First-principles data

r²SCAN run on Fe₄PdPtB₄ (P4/m, no. 83), ferromagnetic configuration (remark: doubtful) finished: V/N = 9.9 Å³/atom
GGA-PBEsol run on TiVO₃ (R3c, no. 161) finished: net magnetization = 0.00 μB/atom
r²SCAN run on MnRh₂Al₄ (P4/mmm, no. 123), fixed MnRh₂Cd₄ cell finished: elastic stiffness coefficient c33 = 61.24 GPa, elastic stiffness coefficient c44 = 51.87 GPa, max. atomic spin moment ms = 4.055 μB, ν_VRH = 0.174, polycrystalline longitudinal elastic wave velocity vl = 4.399 km s⁻¹, polycrystalline transverse sound velocity = 2.764 km s⁻¹
HSE run on B1 TlCl, (110) biaxial strain, ε = +1% finished: lowest zone-center optical phonon frequency (negative if imaginary) = 54.44 cm⁻¹
r²SCAN run on Au₂InO₄ (I4₁/a, no. 88) finished: V/N = 12.4 Å³/atom
LAK run on K4Mg2SnSi (Amm2) finished: ΔHf = -0.07 eV/atom
HSE run on Nb3Ru4In (R-3m), +0.75% biaxial strain in the (0001) plane finished: computed E_gap = 0.00 eV
GFN1-xTB (tight binding) run on SiBi4Te7 (P-3m1) finished: V/N = 28.5 Å³/atom
MACE-MPA-0 (machine-learned potential) run on Al₄SnGeTe₂ (I4̄, no. 82), [110] axis strained by +2.4%, remaining dimensions unchanged finished: total energy per atom referenced to zero strain = 3.940 meV per atom, applied uniaxial stress (σ > 0 for tension) = 1.774 GPa
PET-MAD-S 1.6 (machine-learned potential) run on VMo₃Au₂ (P1, no. 1) finished: lowest zone-center optical phonon frequency (negative if imaginary) = 43.17 cm⁻¹
GGA-PBEsol run on Rh4Ga3Ge (R3) finished: crystallographic density Dx = 10.35 g cm⁻³, mean nearest-neighbour distance = 2.492 Å, length of lattice vector a = 6.828 Å, lattice parameter c = 8.266 Å, avg. NN distance at the Rh site (13 neighbors) = 2.752 Å
r2SCANh run on MgCdCoAs₂O₈ (P1, no. 1) finished: net magnetization = 0.23 μB/atom
optPBE-vdW run on KCO₂H (Cmcm, no. 63) finished: computed E_gap = 4.34 eV
MS-B86bl run on Ba₄Ni (Pm3̄m, no. 221) finished: average DOS within approximately ±0.2 eV of the Fermi level = 0.816 states/eV per atom
r2SCAN+rVV10 run on W (Fd3̄m, no. 227), (001) biaxial strain, ε = +0.75% finished: average DOS within approximately ±0.2 eV of the Fermi level = 1.351 states/eV per atom
PET-OMat-S (machine-learned potential) run on Fe₂Rh₅Pt (I4/mmm, no. 139) finished: lowest zone-center optical phonon frequency (negative if imaginary) = 83.16 cm⁻¹
PET-OMat-S (machine-learned potential) run on ScInB₂O₆ (R3̄, no. 148) finished: lowest zone-center optical phonon frequency (negative if imaginary) = 171.0 cm⁻¹
vdW-DF-cx run on La₃Pt₂Ge₂ (Immm, no. 71) (remark: doubtful: it includes the strain energy of another functional's geometry) finished: ΔHf = -0.98 eV/atom
SevenNet-0 (machine-learned potential) run on AgGaSe2 (P42/m) finished: G_Hill = 3.17 GPa, Hill-averaged Young's modulus = 8.12 GPa, elastic stiffness coefficient c11 = 12.83 GPa, elastic stiffness coefficient c12 = -0.93 GPa, elastic stiffness coefficient c13 = 1.79 GPa, elastic stiffness coefficient c33 = 31.75 GPa
optPBE-vdW run on SnGeSSe₃ (P2₁/m, no. 11), (100) biaxial strain, ε = +1.5% finished: V/N = 25.6 Å³/atom
HSE run on beta-Ni₂P₂O₇ finished: net magnetization = 0.36 μB/atom
HSE06+D3(BJ) run on alpha-tetrathiafulvalene (C₆H₄S₄) (P2₁/c, no. 14) (remark: doubtful) finished: average electron effective mass = 1.30 m₀
r2SCAN+D3(BJ) run on CO₂ (Pnma, no. 62), at a pressure of 2 GPa finished: lowest zone-center optical phonon frequency (negative if imaginary) = 58.03 cm⁻¹
DFT-LDA run on WIn2OF5 (I4mm), at 12 GPa finished: average DOS within approximately ±0.2 eV of the Fermi level = 0.567 states/eV per atom